- amorphous In-Ga oxide (In:Ga = 1:5), Ga atom (with a share of the trapped electrons; neighbours O at 1.89, 1.90 and 1.92 Å; nearest metal In at 2.66 Å; 1.52 Å from the defect) at an O vacancy (charge 0; the missing O was bonded to 1 In and 2 Ga; nearest metals Ga at 1.5 Å, In at 1.8 Å, Ga at 2.3 Å, Ga at 3.2 Å and Ga at 3.4 Å): HSE06 ΔSCF on r2SCAN geometries (remark: not checked against measurements; a learned potential made the glass) core-electron binding energy shift ΔCEBE of Ga 2p from the Ga mean in the defect-free film -0.35 eV
- non-crystalline Ga-Zn oxide of metal composition Ga:Zn = 1:1, Ga atom (with a share of the trapped electrons; neighbours O at 1.87, 1.92 and 2.12 Å; nearest metal Ga at 2.59 Å; 4.32 Å from the defect) at interstitial H (charge -1; as a hydroxyl; nearest metals Zn at 2.2 Å, Zn at 2.4 Å, Ga at 2.5 Å, Ga at 3.0 Å and Ga at 3.0 Å): r2SCAN ΔSCF (remark: not checked against measurements; a learned potential made the glass; metals trap two of the electrons; includes a lasting rearrangement of the glass; without the cell's charged background, about 0.2 eV higher per unit of positive charge) core-electron binding energy shift ΔCEBE of Ga 2p from the Ga mean in the defect-free film 0.06 eV
- amorphous phase of In-Ga-Zn-O with 1:3:6 cation stoichiometry, Ga atom (with a share of the trapped electrons; neighbours O at 1.89, 1.92 and 1.96 Å; nearest metal Zn at 2.56 Å; 1.62 Å from the defect) at an O vacancy (charge 0; the missing O was bonded to 1 Ga and 2 Zn; nearest metals Zn at 1.3 Å, Ga at 1.6 Å, Ga at 2.8 Å, Zn at 2.9 Å and Zn at 3.4 Å): HSE06 ΔSCF on r2SCAN geometries (remark: not checked against measurements; a learned potential made the glass) core-electron binding energy shift ΔCEBE of Ga 2p from the Ga mean in the defect-free film -0.57 eV
- non-crystalline In-Ga oxide of metal composition In:Ga = 3:1, Ga atom (neighbours O at 1.86, 1.93, 1.94, 1.97 and 2.01 Å; nearest metal Ga at 3.13 Å), defect-free, melt-quenched sample 5: r2SCAN ΔSCF (remark: not checked against measurements; a learned potential made the glass) core-electron binding energy shift ΔCEBE of Ga 2p from the Ga mean in the defect-free film -0.35 eV
- alpha-gallium nitride, cadmium substitutional on gallium next to a fluorine substitutional on nitrogen (Cd_Ga–F_N), charge -1, atom: Ga with 1 F at 1.88 Å and 3 N at 1.90 to 1.92 Å, 1.9 Å from the defect: PBEsol ΔSCF on r2SCAN geometries (remark: such values missed their lab check, which had only other elements) Ga 2p core-level binding energy shift from the defect-free crystal 0.16 eV
- β-Ga2O3 [C2/m], F on O's site next to Ge on Ga's site, charge 0, on the O site with 3 Ga at 1.84 to 1.94 Å and the Ga site with 4 O at 1.84 to 1.87 Å, atom: Ga with 1 F at 1.84 Å and 5 O at 1.87 to 2.21 Å, 1.8 Å from the defect: PBEsol ΔSCF on r2SCAN geometries (remark: such values missed their lab check, which had only other elements) Ga 2p core-level shift relative to the same site in the perfect crystal 0.18 eV, ΔEB(Ga 2p) relative to the perfect-crystal Ga site average 0.12 eV
- Si3N4 on the polar planes of Al0.25Ga0.75N, Ga atom (bonded to 1 H at 1.92 Å and 4 N at 1.96 to 2.02 Å; bonded to the added H; 5.8 Å into the Al0.25Ga0.75N from the interface at the metal face (0001) of Al0.25Ga0.75N) at interstitial H (charge -1; 5.1 Å into the Al0.25Ga0.75N from the interface at the metal face (0001) of Al0.25Ga0.75N) in a stack: r2SCAN ΔSCF on HSE06 geometries (remark: atoms' shifts narrowly missed their lab check; one small model of the interface) Ga 2p XPS peak shift towards higher binding energy from the mean peak position inside defect-free Al0.25Ga0.75N -0.67 eV
- non-crystalline In-Ga oxide of metal composition In:Ga = 1:1, Ga atom (neighbours O at 1.83, 1.84, 1.85 and 1.88 Å; nearest metal Ga at 2.81 Å), defect-free, melt-quenched sample 8: LAK ΔSCF on r2SCAN geometries (remark: not checked against measurements; a learned potential made the glass) core-electron binding energy shift ΔCEBE of Ga 2p from the Ga mean in the defect-free film -0.02 eV
- amorphous phase of In-Ga-Zn-O with 1:1:4 cation stoichiometry, Ga atom (neighbours O at 1.80, 1.81, 1.83 and 1.84 Å; nearest metal Zn at 2.99 Å), defect-free, melt-quenched sample 5: LAK ΔSCF on r2SCAN geometries (remark: not checked against measurements; a learned potential made the glass) core-electron binding energy shift ΔCEBE of Ga 2p from the Ga mean in the defect-free film -0.33 eV
- non-crystalline Ga-Zn oxide of metal composition Ga:Zn = 1:2, Ga atom (neighbours O at 1.82, 1.82 and 1.91 Å; H at 1.58 Å; nearest metal Zn at 2.59 Å; 1.58 Å from the defect) at an O vacancy holding one H (charge -1; as H on metal; the missing O was bonded to 1 Ga and 3 Zn; nearest metals Zn at 1.7 Å, Ga at 1.9 Å, Zn at 1.9 Å, Zn at 2.0 Å and Zn at 3.5 Å): r2SCAN ΔSCF (remark: not checked against measurements; a learned potential made the glass; it may ionize in a larger cell; metals trap two of the electrons, and in HSE06 such forms are almost never as stable as charge +1; without the cell's charged background, about 0.2 eV higher per unit of positive charge) core-electron binding energy shift ΔCEBE of Ga 2p from the Ga mean in the defect-free film -0.60 eV
- non-crystalline Ga-Zn oxide of metal composition Ga:Zn = 5:1, Ga atom (with a share of the trapped electrons; neighbours O at 1.90, 1.93 and 2.04 Å; nearest metal Ga at 2.51 Å; 2.11 Å from the defect) at an O vacancy holding one H (charge -1; as H on metal; the missing O was bonded to 3 Ga; nearest metals Ga at 1.6 Å, Ga at 2.1 Å, Ga at 2.2 Å, Zn at 3.2 Å and Ga at 3.6 Å): HSE06 ΔSCF on r2SCAN geometries (remark: not checked against measurements; a learned potential made the glass; metals trap two of the electrons; without the cell's charged background, about 0.2 eV higher per unit of positive charge) core-electron binding energy shift ΔCEBE of Ga 2p from the Ga mean in the defect-free film -0.24 eV
- amorphous HfO2 on an amorphous In3GaZn2O8 substrate, Ga atom (bonded to 4 O at 1.79 to 1.94 Å; 2.4 Å from the defect's centre; 1.1 Å into the amorphous In3GaZn2O8 from the interface) at an O vacancy (charge +2; 0.5 Å into the amorphous In3GaZn2O8 from the interface) in a stack: r2SCAN ΔSCF on HSE06 geometries (remark: atoms' shifts narrowly missed their lab check; one small model of the interface; includes a wider rearrangement of the stack) Ga 2p chemical shift from the average binding energy in the bulk-like region of the amorphous In3GaZn2O8 in the absence of the defect 0.49 eV
- amorphous SiO2 on an amorphous InGaZnO4 substrate, Ga atom (bonded to 3 O at 1.83 to 1.89 Å and 1 N at 1.91 Å; bonded to the added N; 2.7 Å into the amorphous InGaZnO4 from the interface) at an O vacancy with added N (charge 0; spin moment 1 μB; 1.3 Å into the amorphous InGaZnO4 from the interface) in a stack: r2SCAN ΔSCF on HSE06 geometries (remark: atoms' shifts narrowly missed their lab check; one small model of the interface; the mean of any spin-split line) Ga 2p BE shift vs. the same atom without the defect -0.06 eV
- non-crystalline Ga-Zn oxide of metal composition Ga:Zn = 2:1, nearest metal to an H on metal at interstitial H (charge -1): LAK ΔSCF on r2SCAN geometries (remark: not checked against measurements; a learned potential made the glass; without the cell's charged background, about 0.2 eV higher per unit of positive charge; some sites include a lasting rearrangement of the glass; most sites probably have a lower form) average Ga 2p binding energy shift for 24 sites occupied by Ga, with respect to the Ga average in the defect-free film -0.26 eV, Ga 2p BE shift vs. the defect-free film's Ga mean (lowest of 24 Ga sites) -0.98 eV, shift in Ga 2p core-electron binding energy (ΔCEBE) from the Ga average of the film without defects, maximum of 24 gallium sites 0.27 eV, Ga 2p core-level binding energy shift relative to the Ga average in the defect-free film, averaged over the 15 sites bonded to 3 O and 1 H -0.13 eV, Ga 2p core-level binding energy shift relative to the Ga average in the defect-free film, averaged over the 8 sites bonded to 4 O and 1 H -0.41 eV, average Zn 2p binding energy shift for 8 sites occupied by Zn, with respect to the Zn average in the defect-free film 0.09 eV
- amorphous phase of In-Ga-Zn-O with 2:1:1 cation stoichiometry, Ga atom (with a share of the trapped electrons; neighbours O at 1.85, 1.90 and 1.94 Å; nearest metal In at 2.61 Å; 1.68 Å from the defect) at an O vacancy (charge 0; the missing O was bonded to 1 In and 2 Ga; nearest metals In at 1.6 Å, Ga at 1.7 Å, Ga at 2.2 Å, Zn at 3.4 Å and Zn at 3.5 Å): r2SCAN ΔSCF (remark: not checked against measurements; a learned potential made the glass) core-electron binding energy shift ΔCEBE of Ga 2p from the Ga mean in the defect-free film -0.77 eV
- amorphous InGaZnO4, nearest metal to an H on metal at interstitial H (charge -1): r2SCAN ΔSCF (remark: not checked against measurements; a learned potential made the glass; without the cell's charged background, about 0.2 eV higher per unit of positive charge; some sites aren't minima in HSE06; some sites include a lasting rearrangement of the glass; most sites probably have a lower form) average Ga 2p binding energy shift for 18 sites occupied by Ga, with respect to the Ga average in the defect-free film -0.17 eV, Ga 2p BE shift vs. the defect-free film's Ga mean (lowest of 18 Ga sites) -0.47 eV, shift in Ga 2p core-electron binding energy (ΔCEBE) from the Ga average of the film without defects, maximum of 18 gallium sites 0.47 eV, Ga 2p core-level binding energy shift relative to the Ga average in the defect-free film, averaged over the 8 sites bonded to 4 O and 1 H -0.21 eV
- amorphous Al2O3 on an amorphous InGa3Zn2O8 substrate, Ga atom (bonded to 5 O at 1.86 to 2.04 Å; 2.8 Å from the defect's centre; 1.0 Å into the amorphous InGa3Zn2O8 from the interface) at interstitial O (charge 0; 0.9 Å into the amorphous InGa3Zn2O8 from the interface) in a stack: r2SCAN ΔSCF on HSE06 geometries (remark: atoms' shifts narrowly missed their lab check; one small model of the interface) Ga 2p BE shift vs. the same atom without the defect 0.16 eV
- zinc blende gallium antimonide, vacant gallium site next to a hydrogen interstitial defect (Va_Ga–H_i), charge -2, atom: Ga with 4 Sb at 2.63 to 2.69 Å, 4.2 Å from the defect: r2SCAN ΔSCF (remark: such values missed their lab check, which had only other elements; one k-point can split like atoms by about 0.3 eV) Ga 2p core-level binding energy shift from the defect-free crystal -0.51 eV, Ga 2p initial-state CLS vs. defect-free bulk -0.50 eV, final-state term of the Ga 2p CLS (referenced to the defect-free bulk) -0.01 eV
- amorphous Ga-Zn oxide (Ga:Zn = 1:5), Ga atom (with a share of the trapped electrons; neighbours O at 1.88, 1.88 and 1.95 Å; nearest metal Ga at 2.50 Å; 1.79 Å from the defect) at an O vacancy with one H 2.3 Å away (charge -1; as H on metal; the missing O was bonded to 2 Ga and 1 Zn; the metals nearest to the vacant site are Ga at 1.6 Å, Ga at 1.8 Å, Zn at 2.5 Å, Zn at 2.9 Å and Zn at 3.3 Å): HSE06 ΔSCF on r2SCAN geometries (remark: not checked against measurements; a learned potential made the glass; metals trap two of the electrons, and in HSE06 such forms are almost never as stable as charge +1; without the cell's charged background, about 0.2 eV higher per unit of positive charge) core-electron binding energy shift ΔCEBE of Ga 2p from the Ga mean in the defect-free film -0.42 eV
- non-crystalline In-Ga oxide of metal composition In:Ga = 1:2, Ga atom (neighbours O at 1.87, 1.89, 1.90, 1.91 and 2.34 Å; nearest metal Ga at 2.86 Å), defect-free, melt-quenched sample 5: LAK ΔSCF on r2SCAN geometries (remark: not checked against measurements; a learned potential made the glass) core-electron binding energy shift ΔCEBE of Ga 2p from the Ga mean in the defect-free film 0.15 eV
- amorphous phase of In-Ga-Zn-O with 2:3:1 cation stoichiometry, Ga atom (neighbours O at 1.89, 1.92, 1.96 and 2.01 Å; H at 1.67 Å; nearest metal In at 3.13 Å; 1.67 Å from the defect) at interstitial H (charge -1; as H on metal; nearest metals Ga at 1.7 Å, In at 1.9 Å, Ga at 2.8 Å, Ga at 3.0 Å and Ga at 3.0 Å): HSE06 ΔSCF on r2SCAN geometries (remark: not checked against measurements; a learned potential made the glass; usually not the lowest form at this charge; without the cell's charged background, about 0.2 eV higher per unit of positive charge) core-electron binding energy shift ΔCEBE of Ga 2p from the Ga mean in the defect-free film 0.06 eV
- non-crystalline In-Ga oxide of metal composition In:Ga = 2:1, Ga atom (neighbours O at 1.84, 1.86, 1.86 and 1.89 Å; nearest metal Ga at 3.02 Å), defect-free, melt-quenched sample 8: LAK ΔSCF on r2SCAN geometries (remark: not checked against measurements; a learned potential made the glass) core-electron binding energy shift ΔCEBE of Ga 2p from the Ga mean in the defect-free film 0.12 eV
- amorphous phase of In-Ga-Zn-O with 1:4:1 cation stoichiometry, Ga atom (with a share of the trapped electrons; neighbours O at 1.89, 1.90 and 1.93 Å; nearest metal In at 2.76 Å; 2.39 Å from the defect) at interstitial H (charge -1; as a hydroxyl; nearest metals Ga at 2.4 Å, Zn at 2.4 Å, Ga at 2.5 Å, Ga at 2.5 Å and In at 2.8 Å): LAK ΔSCF on r2SCAN geometries (remark: not checked against measurements; a learned potential made the glass; metals trap two of the electrons, and in HSE06 such forms are almost never as stable as charge +1; without the cell's charged background, about 0.2 eV higher per unit of positive charge) core-electron binding energy shift ΔCEBE of Ga 2p from the Ga mean in the defect-free film -0.35 eV
- amorphous phase of In-Ga-Zn-O with 1:1:2 cation stoichiometry, nearest metal to an H on metal at an O vacancy holding one H (charge +1): LAK ΔSCF on r2SCAN geometries (remark: not checked against measurements; a learned potential made the glass; without the cell's charged background, about 0.2 eV higher per unit of positive charge; some sites include a lasting rearrangement of the glass) average Ga 2p binding energy shift for 9 sites occupied by Ga, with respect to the Ga average in the defect-free film 0.30 eV, Ga 2p BE shift vs. the defect-free film's Ga mean (lowest of 9 Ga sites) 0.03 eV, shift in Ga 2p core-electron binding energy (ΔCEBE) from the Ga average of the film without defects, maximum of 9 gallium sites 0.60 eV, average Zn 2p binding energy shift for 12 sites occupied by Zn, with respect to the Zn average in the defect-free film 0.29 eV, Zn 2p BE shift vs. the defect-free film's Zn mean (lowest of 12 Zn sites) -0.38 eV, shift in Zn 2p core-electron binding energy (ΔCEBE) from the Zn average of the film without defects, maximum of 12 zinc sites 0.54 eV